Simulation summary

## YAG (Y<sub>3</sub>Al<sub>5</sub>O<sub>12</sub>) (space group Ia-3d), interstitial Ru atom
HSE06 results
remark: a lower state may be missing; less sure for a partly filled d or f shell; the host's gap may be too narrow; this method missed its lab check
transition level above valence band (+1/0): 4.18 eV
transition level below conduction band (+1/0): 2.12 eV

## bare RuAl (110) substrate, surface Ru atom (bonded to 6 Al and 4 Ru, and to Cl of the adsorbate; level with the adsorbate-free surface's top heavy atom; one of 4 alike) beside reacted PCl3 (split into P (on Al and Ru) and 3 × Cl (on Al and Ru)), θ = 1.00 nm⁻²
PBEsol ΔSCF on r2SCAN+rVV10 geometries results
remark: its lab check passed, but had no case like this; other products may be lower
core-level Ru 3d5/2 binding-energy shift (relative to the substrate's own line): 0.00 eV

## nitrogen adatom on chlorine-terminated silicon (100)-(2×1) with one chlorine atom on each dimer atom, θ = 0.85 nm⁻²
r2SCAN+rVV10 results
remark: not checked against measurements; the gap nearly closes, so it's sensitive to the cell and method; a bond of the surface opens
adsorption energy (negative if bound): -4.79 eV
adsorption energy (against half a free N2 molecule): 0.00 eV

## reaction Mo((CH3)3CN)(NH2)* → Mo((CH3)3CNH)(NH)* on Mo/N-terminated β-Mo2N(001)
r2SCAN+rVV10//rev-vdW-DF2 results
remark: this method puts whole depositions too far uphill; the program warned about an electronic state
reaction energy (each species adsorbed separately): 0.45 eV

## gas-phase dissociative electron attachment e⁻ + GaH2(NHMe) → GaH(NHMe)⁻ + H
B2GP-PLYP-D3(BJ)//ωB97X-D3(BJ) results
remark: not checked against measurements
thermochemical threshold energy at 0 K: 2.25 eV

## single Mo adatom on clean NiAl(110)
rev-vdW-DF2 results
remark: the same calculation in r2SCAN+rVV10 missed its lab check on metal adatoms; functionals disagree on its spin
adsorption energy from the free atom (negative if bound): -3.528 eV

## the reaction C2H4* → 2 CH2* on Al/Sc-terminated Al3Sc(111)
optB88-vdW//rev-vdW-DF2 results
remark: the same calculation in rev-vdW-DF2 missed its lab check
activation barrier from the adsorbed reactant: 1.33 eV
energy of the transition state relative to the gas-phase reactant: 0.37 eV

## 2H-MoSe<sub>2</sub>, interstitial Ni atom
HSE06 results
remark: a lower state may be missing; less sure for a partly filled d or f shell; this method missed its lab check
transition level above valence band (+1/0): 0.58 eV
transition level below conduction band (+1/0): 0.84 eV

## ZnI<sub>2</sub> on Cu(111)
detailed balance with unit sticking on optB88-vdW//rev-vdW-DF2 results
remark: the same calculation in rev-vdW-DF2 missed its lab check on binding energies; an adsorbate has partly split; close to its periodic image, so may depend on the cell's size; some starts fell apart, so it may be short-lived
log10 of the desorption rate constant in s⁻¹ (200 °C): -4.1
log10 of the desorption rate constant in s⁻¹ (300 °C): -0.7
log10 of the desorption rate constant in s⁻¹ (400 °C): 1.6

## CH2CHCHC adsorbed on Si-terminated tetragonal WSi2(112)
optB88-vdW//rev-vdW-DF2 results
remark: the same calculation in rev-vdW-DF2 missed its lab check; the surface itself rearranges
formation energy (against CH4(g) and H2(g)): 3.40 eV

## pair of neutral Cu and Os atoms in vacuum, unrestricted formalism, lowest electronic state obtained
scalar-relativistic LDA results
remark: unlike r2SCAN's
net number of unpaired spins (0.8 Å apart): 1
net number of unpaired spins (0.9 Å apart): 1
net number of unpaired spins (1 Å apart): 1
net number of unpaired spins (1.1 Å apart): 1
net number of unpaired spins (1.5 Å apart): 1

## interstitial H in amorphous In-Ga oxide (In:Ga = 3:1), mean over sites
DD-PBE0 results
remark: a learned potential made the glass; not checked against measurements; some of its traps are shallow in r2SCAN, and may ionise in a larger cell
transition level below conduction band (+1/-1): -0.66 eV
transition level below conduction band (+1/-1, after any downhill hop at each charge): -0.66 eV
transition level below conduction band (+1/-1, counting only the hydride at -1): -0.93 eV